{"compound": "rhombohedral Fe9Hf2Th", "space_group": "#166", "method": "r2SCAN meta-GGA", "calculated bandgap energy [eV]": 0.00}
{"compound": "delafossite FeCuO2", "method": "r²SCANh", "calculated bandgap energy [eV]": 1.57, "experiment": "band gap 1.5 eV (delafossite, indirect, approximate)"}
{"compound": "orthorhombic Al2InP3", "space_group": "#44", "method": "HSE06 hybrid DFT", "calculated bandgap energy [eV]": 2.21}
{"compound": "triclinic Li4Ge3SiO10", "space_group": "#1", "method": "r2SCAN meta-GGA", "calculated bandgap energy [eV]": 4.60}
{"compound": "tetragonal ZnPd7Sr2P3", "space_group": "#119", "method": "r2SCAN meta-GGA", "calculated bandgap energy [eV]": 0.00}
{"compound": "cubic InCo4CuS8", "space_group": "#216", "method": "HSE06 hybrid DFT", "calculated bandgap energy [eV]": 1.48}
{"compound": "orthorhombic GaTiSi", "space_group": "#63", "method": "DFT (PBEsol)", "calculated bandgap energy [eV]": 0.00}
{"compound": "orthorhombic Bi3Sc4Te", "space_group": "#65", "method": "r2SCAN meta-GGA", "calculated bandgap energy [eV]": 0.00}
{"compound": "glaserite-type MoTl2O4", "method": "r²SCAN+rVV10", "calculated bandgap energy [eV]": 3.18}
{"compound": "RbCaAs", "space_group": "P4/nmm", "method": "HSE06 hybrid DFT", "calculated bandgap energy [eV]": 2.11}
{"compound": "orthorhombic Bi2K8Te", "space_group": "#71", "method": "HSE06 hybrid DFT", "calculated bandgap energy [eV]": 0.67}
{"compound": "monoclinic Ti2La2O7", "space_group": "#12", "method": "HSE06 hybrid DFT", "calculated bandgap energy [eV]": 5.77, "experiment": "Ti2La2O7 (monoclinic perovskite, P21): band gap 3.8 eV"}